{"formula": "SrMg2Au2Al2", "sg": "R-3m", "xc": "PET-MAD-S 1.6 (machine-learned potential)", "lowest optical-branch frequency at the BZ center (negative for an imaginary mode) [cm-1]": 50.14}